DFT results

GGA-PBEsol run on Y6IrO12 in R-3, neutral O interstitial, 38-atom cell finished: net spin moment of the cell = 6 μB, largest spin moment on one atom = 1.281 μB
r2SCAN+D3(BJ)-ATM run on CsSr2Nb3O10 in P4/mmm, Ir substituting for Nb (6-fold site), 1 in 6 finished: net spin moment of the cell = 2 μB, largest spin moment on one atom = 0.887 μB
TM run on magnesium indium chromium sulfide (Mg2InCr3S8) in R-3m, no. 166, substitutional Cl impurity at the S site (next to 3 Cr and 1 Mg), 1 of 16 replaced (remark: not the ground state) finished: net spin moment of the cell = 18.97 μB, largest spin moment on one atom = 3.166 μB
AM05 run on langasite-type Ba3Fe3Si2TaO14, neutral O vacancy defect (site 1 of 3), supercell size: 46 atoms (remark: not the ground state) finished: net spin moment of the cell = 30 μB, largest spin moment on one atom = 3.955 μB
BLYP run on ordered Ga0.25Al0.75As in R3m, no. 160, substitutional Pb impurity at the Al site (site 4 of 6), 1 of 18 replaced (remark: doubtful) finished: net spin moment of the cell = 0.201 μB, largest spin moment on one atom = 0.022 μB
r2SCAN+rVV10 run on potassium rhodium telluride (KRhTe2) in R3m, no. 160, substitutional Mn impurity at the Rh site, 1 of 7 replaced finished: net spin moment of the cell = 4 μB, largest spin moment on one atom = 4.168 μB
MS-B86bl run on Sb4Te3 in C2/m, Mn substituting for Sb (site 4 of 4), 1 in 24 (remark: doubtful: the moment doesn't fit the electron count, so bands are partly filled on this k-mesh) finished: net spin moment of the cell = 4.228 μB, largest spin moment on one atom = 4.274 μB
r2SCAN+rVV10 run on lithium copper silicide (LiCu2Si) in Fm-3m, no. 225, substitutional Fe impurity at the Cu site, 1 of 16 replaced (remark: doubtful) finished: net spin moment of the cell = 2.503 μB
r2SCAN+rVV10 run on Cd3Zn5Te8 in Pmm2, neutral Zn-on-Te antisite (site 2 of 6), 32-atom cell (remark: doubtful) finished: net spin moment of the cell = 0.250 μB, largest spin moment on one atom = 0.027 μB
r2SCAN meta-GGA run on benitoite-type BaSi4O9, substitutional Ir impurity at the Si site (4-fold site), 1 of 8 replaced finished: net spin moment of the cell = 1 μB, largest spin moment on one atom = 0.406 μB
r2SCAN+rVV10 run on InGa3As2Sb2 in C2, Ti substituting for In, 1 in 4 finished: net spin moment of the cell = 1 μB, largest spin moment on one atom = 0.879 μB
HSE06 hybrid DFT run on Ag2PbSnCl6 in R3, neutral Cl vacancy (site 1 of 2), 30-atom cell finished: net spin moment of the cell = 1 μB, largest spin moment on one atom = 0.122 μB